* ZrW2SeS5 in Cm: r2SCAN+rVV10 density of states within about 0.2 eV of the Fermi level 0.580 states/eV per atom
* C2H3AuClN in P2_1/m, 1.5 GPa: r2SCAN+D3(BJ) volume 12.5 Å³/atom
* Nb1 S2 Se2 V1 in P-3m1: DFT-LDA net magnetic moment 0.00 μB/atom
* Ag1 Mg1 Pd2 in Fm-3m: DFT (PBEsol) calculated band gap 0.00 eV